Simulation summary

Crystal, Space group, Theory, Magnetic moment [μB/atom]
F6MgNi2, P-31m, r²SCAN+U, 0.00
K2NpPuSe4, P2/m, r²SCAN+rVV10, 1.12
calcium chromite spinel, -, r²SCAN+U, 0.86
ScZrCoZn, F-43m, r²SCAN, 0.15
Ca2Ge4Ir3Ni, P-4m2, r²SCAN, 0.05
CoGa2O6Te, C2/c, r²SCAN+U, 0.00
AgCr2FeO8, P-3m1, r²SCAN+U, 0.42
Ga3MnTi6, P2_1/m, r²SCAN, 0.00
F8Li2NpY, I-4, r²SCAN+U, 0.33
CoMgY, Cmcm, r²SCAN, 0.00
Li2UHf2Se6, C2/m, r²SCAN, 0.31
Zr6PdZn, Pm-3, r²SCAN, 0.09
CuH8C10O4F6, P-1, r²SCAN+rVV10, 0.03
La4FeSi, P-1, r²SCAN, 0.30
Cl4LiZr, P2/m, r²SCAN+rVV10, 0.03
Cl6MgNaTi, C2/c, r²SCAN+U, 0.11